DFT results

With r2SCAN+rVV10, we obtain for a surface Si atom (bonded to 3 N, and to Cl of the adsorbate; 0.2 Å below the adsorbate-free surface's top heavy atom) beside reacted SiH2Cl2 (split into ClH2Si (on N and Si) and Cl (on Si)) on bare β-Si$_3$N$_4$ (0001) surface (adsorbed at an areal density of 0.67/nm²) (remark: the surface is metastable, as it has a lower form; other products may be lower) a shortest bond length Si-N of 1.72 Å, a longest bond length Si-N of 1.77 Å and a bond length Si-Cl (to the adsorbate) of 2.03 Å.